titanium niobium carbide (TiNb3C4) (Cmmm), dilute Br impurity
functional: DFT-r2SCAN
E_sol(Br_C): 3.42 eV
ΔH_sol(Br on C site) at saturation: 4.66 eV
change in supercell volume on replacing one carbon atom with bromine: 15.5 Å³

TiNb2C2 (C2/c), dilute Br solute
functional: DFT-r2SCAN
E_sol(Br_C): 3.29 eV
ΔH_sol(Br on C site) at saturation: 5.03 eV
change in supercell volume on replacing one carbon atom with bromine: 11.7 Å³